First-principles data

pristine Mo(110), reaction triazole → C2H3N3* (with its ring open; triazole = 1,2,4-triazole), 1.12 nm² periodic slab model by optB88-vdW//r2SCAN+rVV10 (remark: not checked against measurements) -> reaction energy from the separated reactants to the adsorbed products, with the surface annealed -4.04 eV
the reaction Ni(tmeda)Cl2* → NiCl2* + tmeda* on Ni-terminated δ-Ni2Si(100) (axes b < a < c), tmeda: tetramethylethylenediamine by optB88-vdW//rev-vdW-DF2 (remark: this method puts whole depositions too far uphill) -> energy change of the surface reaction, each species adsorbed on its own -1.54 eV